First-principles data

r²SCAN gives CsCuSe (space group Cmcm) an energy to give off solid Se of 1.27 eV per Se atom and a mass that the first step gives off as Se of 9.6 %.

r2SCAN+rVV10 gives YInSe₂ (space group R-3m) (remark: the crystal is unstable) an energy to give off solid Se of 1.04 eV per Se atom.

r2SCAN+rVV10 gives KY₂CuSe₄ (space group Cmcm) an energy to give off solid Se of 0.85 eV per Se atom and a mass that the first step gives off as Se of 6.6 %.

r2SCAN+rVV10 predicts that CsGaSe3 (space group P21/c) has an energy to give off solid Se of -0.02 eV per Se atom and a mass that the first step gives off as Se of 18.0 %.

r2SCAN+rVV10 predicts that KCuZrSe₃ (space group Cmcm) has an energy to give off solid Se of 1.42 eV per Se atom and a mass that the first step gives off as Se of 12.2 %.

r2SCAN+rVV10 predicts that Na₃PaSe₄ (space group P2/c) has an energy to give off solid Se of 1.72 eV per Se atom and a mass that the first step gives off as Se of 6.4 %.

r2SCAN+rVV10 gives MgAl₂Se₄ (space group R-3m) (species: Se) an energy to give off solid Se of 1.70 eV per Se atom and a mass that the first step gives off as Se of 60.1 %.

r2SCAN+rVV10 gives KLiSc2Se4 (space group R-3m) (remark: the crystal is unstable) an energy to give off solid Se of 2.85 eV per Se atom.